First-principles data

## Al2 Pt1 Rh1(110) [P4/mmm, No. 123], 6.6 Å film
DFT (LDA) results
E_surf: 1.65 J/m2

## Mg1 N2 Sn1(11-20) [P-6m2, No. 187], 3.7 Å film
PET-OMAD-S (machine-learned potential) results
E_surf: 1.13 J/m2

## Pt2NiCuAl5 [P3m1], (11-20) surface, 4.0 Å film
DFT-PBE results
remark: doubtful: it includes the strain energy of another functional's geometry
E_surf: 1.37 J/m2

## Ga2NAs [P3m1], (11-20) surface, 3.6 Å film
PW91 results
remark: doubtful: it includes the strain energy of another functional's geometry
E_surf: 0.09 J/m2

## PdNiGe2 [Pmn21], (010) surface, 16.7 Å film
DFT-PBE results
E_surf: 1.42 J/m2

## In2 N5 Sc3(010) [Immm, No. 71], 4.6 Å film
RPBE results
remark: doubtful: it includes the strain energy of another functional's geometry
E_surf: 0.60 J/m2

## Mo3 N2 Ti1(100) [Imm2, No. 44], 6.4 Å film
SevenNet-0 (machine-learned potential) results
E_surf: 1.80 J/m2

## Mg1 O2 Zn1(010) [Cmmm, No. 65], 7.9 Å film
DFT-PBE results
E_surf: 3.04 J/m2

## Al1 As1 Mn2(100) [P21, No. 4], 9.4 Å film
CHGNet 0.3.0 (machine-learned potential) results
E_surf: 0.83 J/m2

## Ge2 Pt1(010) [Pnnm, No. 58], 6.2 Å film
DFT-PBE results
E_surf: 1.01 J/m2

## Cd2 Mg1 O6 Zn3(100) [C2, No. 5], 15.2 Å film
MACE-MPA-0 (machine-learned potential) results
E_surf: 0.79 J/m2

## Ga3NPAs [Cm], (010) surface, 3.7 Å film
DFT-PBEsol results
E_surf: 0.57 J/m2